DFT results

Q: What does HSE06 on r²SCAN geometries give for a Zn atom (bonded to 3 O at 1.81 to 2.04 Å) in non-crystalline Ga-Zn oxide of metal composition Ga:Zn = 1:5 (pristine, quenched model 7) (remark: such values missed their lab check; a learned potential made the glass)?
A: The QCC C_Q for Zn-67 is 49.5 MHz.

Q: What does HSE06 on r²SCAN geometries give for a Zn atom (bonded to 4 O at 1.92 to 2.12 Å) in non-crystalline Ga-Zn oxide of metal composition Ga:Zn = 1:2 (pristine, quenched model 6) (remark: such values missed their lab check; a learned potential made the glass)?
A: The QCC C_Q for Zn-67 is 27.7 MHz.

Q: What does HSE06 on r²SCAN geometries give for a Zn atom (bonded to 5 O; 3.36 Å from the defect) at an O vacancy holding two H (charge 0; as two H on metals; the missing O was bonded to 3 In and 1 Zn; nearest metals In at 1.7 Å, Zn at 2.3 Å, In at 2.4 Å, In at 2.7 Å and In at 3.6 Å) in non-crystalline In-Zn oxide of metal composition In:Zn = 1:3 (remark: such values missed their lab check; a learned potential made the glass)?
A: The QCC C_Q for Zn-67 is 24.1 MHz.

Q: What does LAK on r²SCAN geometries give for a Zn atom (bonded to 5 O; to 4 O without the defect; 3.97 Å from the defect) at interstitial H (charge -1; as a hydroxyl; nearest metals Zn at 2.2 Å, Zn at 2.4 Å, Ga at 2.5 Å, Ga at 3.0 Å and Ga at 3.0 Å) in non-crystalline Ga-Zn oxide of metal composition Ga:Zn = 1:1 (remark: such values missed their lab check; a learned potential made the glass; metals trap two of the electrons; includes a lasting rearrangement of the glass)?
A: The QCC C_Q for Zn-67 is 16.9 MHz.

Q: What does r2SCAN give for a Zn atom (bonded to 4 O at 1.93 to 2.00 Å) in amorphous In-Zn oxide (In:Zn = 1:5) (defect-free, quenched sample 3) (remark: such values missed their lab check; a learned potential made the glass)?
A: The QCC C_Q for Zn-67 is 9.9 MHz and the quadrupolar asymmetry parameter η<sub>Q</sub> is 0.52.

Task: estimate the LAK on r²SCAN geometries result for a Zn atom (neighbours O at 1.98, 2.03, 2.13 and 2.39 Å; H at 1.69 Å; nearest metal Zn at 2.84 Å; 1.69 Å from the defect) at interstitial H (charge -1; as H on metal; nearest metals Zn at 1.7 Å, Zn at 1.9 Å, Zn at 2.0 Å, Zn at 3.1 Å and Zn at 3.4 Å) in amorphous In-Ga-Zn-O (In:Ga:Zn = 1:3:6) (remark: such values missed their lab check; a learned potential made the glass; usually not the lowest form at this charge; includes a lasting rearrangement of the glass).
Answer: QCC C_Q for Zn-67 -19.6 MHz and quadrupolar asymmetry parameter η<sub>Q</sub> 0.39

Task: estimate the LAK on r²SCAN geometries result for a Zn atom (bonded to 4 O; to 5 O without the defect; 2.43 Å from the defect) at an O vacancy holding two H (charge 0; as two H on metals; the missing O was bonded to 2 In and 2 Zn; nearest metals In at 2.1 Å, Zn at 2.2 Å, Zn at 2.4 Å, In at 2.8 Å and Zn at 3.0 Å) in amorphous In-Zn oxide (In:Zn = 1:2) (remark: such values missed their lab check; a learned potential made the glass; includes a lasting rearrangement of the glass).
Answer: QCC C_Q for Zn-67 33.6 MHz

Task: estimate the HSE06 on r²SCAN geometries result for a Zn atom (bonded to 4 O at 1.89 to 2.05 Å) in amorphous In-Ga-Zn-O (In:Ga:Zn = 2:1:3) (pristine, quenched model 5) (remark: such values missed their lab check; a learned potential made the glass).
Answer: QCC C_Q for Zn-67 21.7 MHz